Calculated properties

Task: estimate the DFT-LDA result for In₂NSb in P4̄m2, #115.
Answer: lowest optical phonon at the zone centre (negative if imaginary) 52.15 cm⁻¹

Q: What does MACE-MPA-0 (machine-learned potential) give for CdZn₃ intermetallic in Pmm2, #25 (+0.8% uniaxial strain along [010])?
A: The volume is 17.0 Å³ per atom.

Q: What does GGA-PBE give for HfV₂Nb₂N₅ (hafnium vanadium niobium nitride) in I4mm, #107?
A: The theoretical band gap is 0.00 eV.

Task: estimate the PET-OMat-S (machine-learned potential) result for In₂AlSbAs₂ in I4̄m2, #119 (-2% biaxial strain in the (001) plane).
Answer: energy relative to the unstrained cell 5.141 meV/atom and mean in-plane stress, positive in tension -1.425 GPa

Task: estimate the SevenNet-l3i5 (machine-learned potential) result for CdS (cadmium sulfide) in P6₃mc, #186 (on the lattice of CdSe).
Answer: lowest optical phonon at the zone centre (negative if imaginary) 48.84 cm⁻¹

Task: estimate the PET-OMAD-S (machine-learned potential) result for SnGa4Se7 in Pc (+1% uniaxial strain along [001]).
Answer: energy relative to the unstrained cell 0.367 meV/atom and uniaxial stress, positive in tension 0.450 GPa

Task: estimate the rev-vdW-DF2 result for NaNiVO₄ (sodium nickel vanadium oxide) in Cmcm, #63 (remark: doubtful).
Answer: hole mass (harmonic mean over directions) 2.932 m_e

Q: What does GGA-PBEsol give for YVO3 in Imma (+1% uniaxial strain along [010])?
A: The longest distance from O to its first shell of neighbours is 2.197 Å and the mean transverse strain is -0.257 %.

Q: What does PBE+D3(BJ) give for SrPbSiGeO₆ in Pmmm, #47 (remark: doubtful: the gap is so narrow that the bands may be crossed or inverted)?
A: The theoretical smallest direct gap is 0.460 eV.

Q: What does GGA-PBE give for NdS (neodymium sulfide) in Fm3̄m, #225 (+1% biaxial strain in the (001) plane)?
A: The density of states within about 0.2 eV of the Fermi level is 1.733 states/eV per atom, the mean Fermi velocity is 1.389 10⁵ m/s, the spin polarisation near the Fermi level is 83.65 %, the largest spin moment on one atom is 3.223 μB, the energy relative to the unstrained cell is 1.684 meV/atom and the mean in-plane stress, positive in tension is 1.199 GPa.

Q: What does r²SCAN give for WMo intermetallic in Cmmm, #65?
A: The density of states within about 0.2 eV of the Fermi level is 0.483 states/eV per atom and the mean Fermi velocity is 7.972 10⁵ m/s.

Task: estimate the GGA-PBEsol result for MgZn₄Te₅ (magnesium zinc telluride) in R3m, #160.
Answer: formation energy -0.47 eV per atom

Task: estimate the GGA-PBE result for In₂GaSb₂As in Cm, #8.
Answer: mean distance from the As site to its 4 nearest neighbours 2.650 Å

Q: What does GGA-PBEsol give for SrGeTi₂O₆ in P4mm, #99?
A: The lowest optical phonon at the zone centre (negative if imaginary) is 64.16 cm⁻¹, the mean electronic relative permittivity is 5.424, the long-wavelength refractive index (mean over directions) is 2.329 and the birefringence (extraordinary less ordinary index) is -0.110.

Task: estimate the GGA-PBEsol result for ZnLiAl intermetallic in P4mm, #99 (on the lattice of ZnGaAl).
Answer: density of states within about 0.2 eV of the Fermi level 0.364 states/eV per atom and mean Fermi velocity 9.203 10⁵ m/s

Q: What does revPBE+D3(BJ) give for Ga₅AlN₅P in P3m1, #156 (+0.75% shear strain between [1-100] and [11-20])?
A: The density of states within about 0.4 eV of the Fermi level is 0.045 states/eV per atom.